We ran HSE06 ΔSCF on r²SCAN geometries on interstitial N in β-Ga2O3 (C2/m) (charge -1, on the O site with 3 Ga at 1.84 to 1.94 Å, atom: N with 1 O at 1.44 Å and 3 Ga at 1.91 to 1.99 Å, part of the defect) (remark: such values missed their lab check) and found that its N 1s BE shift referenced to the nitrogen-on-oxygen defect with charge -1 is 2.46 eV. We ran PBEsol ΔSCF on r²SCAN+rVV10 geometries on an N atom (in C8H24N4Ta; bonded to 2 C and Ta; accepting an H bond from O; one of 4 alike) of the adsorbed product of the step O-H* + Ta(NMe2)5 → O-Ta(NMe2)4* + HNMe2 on hydroxylated α-Al2O3(0001) slab carrying 15.3 bridging OH groups per square nanometer of surface (θ = 0.73 nm⁻²) (remark: not checked against measurements; the product may have lower forms) and found that its core-level N 1s binding-energy shift (relative to N bonded to 2 C and Ta in gaseous Ta(NMe2)5, the mean over its unlike such atoms) is -1.09 eV. When an N atom (in N2; bonded to N, and to 3 Mo of the surface; one of 2 alike) of reacted N2O (split into N2 (on Mo) and O (on Mo)) on bare (110)-oriented molybdenum surface (θ = 0.89 nm⁻²) is calculated with PBEsol ΔSCF on r²SCAN+rVV10 geometries (remark: not checked against measurements; other products may be lower), the change in N 1s binding energy from that of N bonded to N in N2O vapour, after adding the surface's pre-adsorption work function is -5.17 eV. We ran r²SCAN ΔSCF on Ga on N's site in wurtzite GaN (P63mc) (charge +4, atom: N with 5 Ga at 1.97 to 2.13 Å, 2.1 Å from the defect) (remark: such values missed their lab check) and found that its N 1s BE shift vs. pristine crystal is 2.04 eV, its initial-state component of the nitrogen 1s XPS chemical shift, referenced to the defect-free host is 2.40 eV and its final-state contribution to the N 1s core-level shift relative to the perfect crystal is -0.36 eV. When an N atom (bonded to 4 Ga at 1.94 to 1.96 Å; 1.3 Å into the Al0.25Ga0.75N from the interface at the metal face (0001) of Al0.25Ga0.75N) in a stack of Si3N4 on polar-face Al0.25Ga0.75N is calculated with PBEsol ΔSCF on HSE06 geometries (remark: atoms' shifts narrowly missed their lab check; one small model of the interface), the N 1s CLS vs. mean BE inside Al0.25Ga0.75N is 0.16 eV, the initial-state contribution to the N 1s core-level shift relative to the mean line inside the Al0.25Ga0.75N is 0.26 eV and the core-hole screening contribution to the N 1s shift with respect to the average line in the interior of the Al0.25Ga0.75N is -0.10 eV. When an N atom (in C8H21HfN2; bonded to 2 C and Hf; one of 2 alike) of the adsorbed product of the step O-Hf(NEt2)3* → O-HfH(NEt2)2* + EtN=CHMe (earlier: Hf(NEt2)4 binds at O-H and loses NEt2 as HNEt2) on low-cristobalite SiO2 (101) facet terminated by single silanols at 4.9/nm² (θ = 0.61 nm⁻²) is calculated with PBEsol ΔSCF on r²SCAN+rVV10 geometries (remark: not checked against measurements; the product may have lower forms), the core-level N 1s binding-energy shift (relative to N bonded to 2 C and Hf in gaseous Hf(NEt2)4) is 0.20 eV. When an N atom (in C6H18N3Si; bonded to 2 C and Si) of reacted SiH(NMe2)3 (split into C6H18N3Si (on Ir) and H (on Ir)) on bare Ir(111) (coverage 0.98 per nm²) is calculated with RPBE ΔSCF on r²SCAN+rVV10 geometries (remark: not checked against measurements; other products may be lower; the hole is probably overscreened in this small cell), the N 1s core-level shift relative to N bonded to 2 C and Si in gas-phase SiH(NMe2)3, with the work function of the adsorbate-free surface added is 0.17 eV. We ran r²SCAN ΔSCF on HSE06 geometries on an N atom (bonded to 3 Si at 1.74 to 1.82 Å; 4.8 Å into the amorphous Si3N4 from the interface) in a stack of Si3N4 on (1-100)-oriented GaN (remark: atoms' shifts narrowly missed their lab check; one small model of the interface; includes this model's interface dipole) and found that its N 1s CLS vs. mean BE inside GaN is -0.12 eV. When a nitrogen–boron divacancy (VN–VB) in zinc-blende BN (charge -2, atom: N with 3 B at 1.46 to 1.47 Å, 1.7 Å from the defect) is calculated with HSE06 ΔSCF on r²SCAN geometries (remark: such values missed their lab check), the N 1s BE shift vs. pristine crystal is -3.76 eV. We ran HSE06 ΔSCF on r²SCAN geometries on a vacancy–N defect pair (VO–NO) in wurtzite ZnO (charge -1, atom: N with 4 Zn at 1.91 to 1.93 Å, part of the defect) (remark: such values missed their lab check) and found that its N 1s BE shift referenced to the nitrogen-on-oxygen defect with charge -1 is 0.07 eV. We ran PBEsol ΔSCF on r²SCAN+rVV10 geometries on an N atom (in H3N2; bonded to 2 H and N, and to Rh of the surface) of the adsorbed product of the step N2H4 → NHNH2* + H* (N2H4 dissociates at a bond to H) on bare (111)-oriented rhodium surface (θ = 1.01 nm⁻²) (remark: not checked against measurements; the product may have lower forms) and found that its N 1s core-level shift relative to N bonded to 2 H and one N in gas-phase N2H4 after adding the work function of the adsorbate-free surface is -0.16 eV. When an N atom (in C6H17HfN2O; bonded to 2 C and Hf, and to Hf of the surface) of the adsorbed product of the step O-Hf(NEtMe)3* + H2O → O-Hf(NEtMe)2(OH)* + HNEtMe (earlier: Hf(NEtMe)4 binds at O-H and loses NEtMe as HNEtMe) on hydroxylated monoclinic HfO2(-111), with 2.3 terminal OH and 2.3 bridging OH per nm² (coverage 0.76 per nm²) is calculated with HSE06 ΔSCF on r²SCAN+rVV10 geometries (remark: not checked against measurements; the product may have lower forms), the N 1s BE shift with respect to N attached to 2 C and one Hf in gas-phase tetrakis(ethylmethylamino)hafnium is 0.32 eV.